DFT results

Calculations on Al substituting for Pt in L12 Pt3Ag (Pm-3m) (1 in 24) with r2SCAN yield a N(E) within ~0.4 eV of EF of 0.770 states/eV per atom.
Calculations on a neutral Se-on-W antisite in TaWS2Se2 (P3m1) (24-atom cell) with rev-vdW-DF2 yield a N(E) within ~0.4 eV of EF of 0.509 states/eV per atom.